We ran HSE on Sn$_{3}$GeRuP$_{4}$ (P1) and found that its mean nearest-neighbour (NN) distance of tin for a coordination number of 4 is 2.555 Å.
When K3Na3Cd3Sn2PbS12 (C2) is calculated with r²SCAN, the mean nearest-neighbour (NN) distance of tin for a coordination number of 4 is 2.398 Å and the mean nearest-neighbour (NN) distance of lead for a coordination number of 4 is 2.491 Å.
When AgSn$_{2}$As$_{3}$ (Cc) is calculated with GGA-PBEsol, the mean nearest-neighbour (NN) distance of tin for a coordination number of 4 is 2.648 Å.
We ran r²SCAN on SnGeSi2O8 (P1) and found that its mean nearest-neighbour (NN) distance of tin for a coordination number of 4 is 1.945 Å.
When ordered Si$_{0.5}$Ge$_{0.3}$Sn$_{0.2}$ (Cm) is calculated with r²SCAN, the mean nearest-neighbour (NN) distance of tin for a coordination number of 4 is 2.594 Å.
When Si8C2SnGe5 (Fmm2) is calculated with r²SCAN, the mean nearest-neighbour (NN) distance of tin for a coordination number of 4 is 2.486 Å.
We ran r²SCAN on Sn3Si3N8 (Cc) and found that its mean nearest-neighbour (NN) distance of tin for a coordination number of 4 is 2.025 Å.
We ran GGA-PBEsol on ordered Cu$_{2}$ZnSn$_{0.5}$Ge$_{0.5}$Se$_{4}$ (C2) and found that its mean nearest-neighbour (NN) distance of tin for a coordination number of 4 is 2.573 Å and its mean nearest-neighbour (NN) distance of germanium for a coordination number of 4 is 2.442 Å.
When SnSi3Ge4C8 (Fmm2) is calculated with HSE, the mean nearest-neighbour (NN) distance of tin for a coordination number of 4 is 2.116 Å.
When Mg2Y2Rh4SnSi3 (Cm) is calculated with r²SCAN, the mean nearest-neighbour (NN) distance of tin for a coordination number of 4 is 2.687 Å and the mean nearest-neighbour (NN) distance of silicon for a coordination number of 4 is 2.467 Å.
When Cu$_{4}$Zn$_{2}$SnPbS$_{8}$ (Pm) is calculated with r²SCAN, the mean nearest-neighbour (NN) distance of tin for a coordination number of 4 is 2.443 Å and the mean nearest-neighbour (NN) distance of lead for a coordination number of 4 is 2.579 Å.
When K3Na3Cd3SnPb2S12 (C2) is calculated with r²SCAN, the mean nearest-neighbour (NN) distance of tin for a coordination number of 4 is 2.399 Å and the mean nearest-neighbour (NN) distance of lead for a coordination number of 4 is 2.493 Å.
When ordered Li$_{2}$Sn$_{0.5}$Si$_{0.5}$S$_{3}$ (P1) is calculated with HSE, the mean nearest-neighbour (NN) distance of tin for a coordination number of 4 is 2.405 Å.
When ordered MgSn$_{0.25}$Ge$_{0.75}$N$_{2}$ (P1) is calculated with HSE, the mean nearest-neighbour (NN) distance of tin for a coordination number of 4 is 2.040 Å.
When SnSi$_{2}$N$_{4}$ (P2$_{1}$/m) is calculated with GGA-PBEsol, the mean nearest-neighbour (NN) distance of tin for a coordination number of 4 is 2.011 Å.